[r2SCAN molecular dynamics] CH3-terminated Si(111), one impact of a neutral 25 eV Ar atom, normal incidence, aimed 0.1 Å from the highest Si atom, on a line passing 0.96 Å from H 2.3 Å above the top and 0.99 Å from H 2.3 Å above the top, slab at 0 K, depth measured below the host's highest atom, negative above it (remark: one trajectory, not a mean): projectile depth d(t = 112.8 fs) = -3.20 angstrom, projectile depth d(t = 153.6 fs) = -3.62 angstrom, projectile depth d(t = 194.1 fs) = -4.07 angstrom, projectile depth d(t = 234.5 fs) = -4.54 angstrom, projectile depth d(t = 275.1 fs) = -5.01 angstrom